Bi2SnS4 (C2/m) by r2SCAN+rVV10 -> mean Bader charge (Bi) 1.35 e, mean Bader charge (Sn) 1.13 e, mean Bader charge (S) -0.96 e
SnP<sub>2</sub> (Cmmm), 119Sn Mössbauer spectrum by DFT-r2SCAN -> isomer shift against CaSnO3 or SnO2 (Sn) 2.69 mm/s, quadrupole splitting (Sn) 1.01 mm/s, field gradient Vzz (Sn) -12.1 ×10²¹ V/m², field gradient's asymmetry (Sn) 0.17
Ba<sub>2</sub>Pt<sub>4</sub>ZnAs<sub>3</sub> (P-4m2) by DFT-r2SCAN -> field gradient Vzz (Ba) 2.23 ×10²¹ V/m², field gradient's asymmetry (Ba) 0.77, quadrupole coupling size (Ba) 12.7 MHz, highest NQR line (Ba) 6.96 MHz, field gradient Vzz (Zn) 3.46 ×10²¹ V/m², field gradient's asymmetry (Zn) 0.00
TlCrH2Cl8 (P-1) by r2SCAN+U+rVV10 -> mean Bader basin volume (Tl) 17.9 Å³, mean Bader basin volume (Cr) 9.1 Å³, mean Bader basin volume (H) 2.6 Å³, mean Bader basin volume (Cl) 29.5 Å³
Zr<sub>5</sub>Si<sub>4</sub> (P6<sub>3</sub>/mcm) by DFT-r2SCAN -> permittivity at 633 nm (ε1) 5.8, permittivity at 633 nm (ε2) 21
Sc2MgAg (P4/mmm) by DFT-r2SCAN -> interband ε2 (0.5 eV) 90, interband ε2 (0.75 eV) 50, interband ε2 (1 eV) 26, interband ε2 (1.25 eV) 20, interband ε2 (1.5 eV) 16, interband ε2 (2 eV) 13
RbK2GdAs2O8 (P-3m1, No. 164) by DFT-r2SCAN -> mean electron mass 2.30 electron masses
Zr5GaSb2 (I4/mcm) by DFT-r2SCAN -> nearest neighbours (Ga–Ga) 2.77 Å, nearest neighbours (Zr–Zr) 2.77 Å, nearest neighbours (Zr–Ga) 2.87 Å, nearest neighbours (Zr–Sb) 2.92 Å